First-principles data

Within MACE-MPA-0+D3(BJ) (machine-learned potential), 3C-SiC (space group F-43m, no. 216) is found to have a relative total energy (R3m phase taken as zero) of -1.39 meV/atom.

ordered Cd₀.₅Zn₀.₅S (space group P3m1, no. 156) was studied in Stillinger-Weber (force field), where its relative total energy (R3m phase taken as zero) equals 0.00 meV/atom.

wurtzite ZnS (space group P63mc) (started as wurtzite) was studied in r²SCAN, where its relative total energy (R3m phase taken as zero) equals 1.45 meV/atom.

Within PBE+U, SrTiO3 (space group Amm2) is found to have a relative total energy (R3m phase taken as zero) of 0.00 meV/atom.

Within GFN1-xTB (tight binding), BN (space group Fmm2, no. 42) is found to have a relative total energy (R3m phase taken as zero) of 0.15 meV/atom.

Within PBE+U, tetragonal TiBaO₃ is found to have a relative total energy (R3m phase taken as zero) of 0.61 meV/atom.

GeTe (space group F-43m, no. 216) was studied in r²SCAN (remark: doubtful: it includes the strain energy of another functional's geometry), where its relative total energy (R3m phase taken as zero) equals 302.9 meV/atom.

6H-CdI₂ (space group P3m1, no. 156) was studied in PBE+D3, where its relative total energy (R3m phase taken as zero) equals -1.25 meV/atom.